Computed values

[PBEsol ΔSCF on r2SCAN+rVV10 geometries] bare alpha-Al2O3 (0001), surface Al atom (bonded to 3 O, and to N of the adsorbate; 0.3 Å above the adsorbate-free surface's top heavy atom) beside intact adsorbed SiH2(NHtBu)2, adsorption density 0.73 nm⁻² (remark: its lab check passed, but had no case like this; partly dissociated, with a bond stretched by over 18%; its calibration, in a metal, may not carry over; a bond of the surface opens): binding energy Eb of the aluminum 2p3/2 level with respect to the vacuum level of the surface without adsorbates (calibrated to one measured line) = 77.77 eV